With WC, we obtain for TiCo$_2$In (Fm$\bar{3}$m) a net magnetization of 0.27 μB/atom.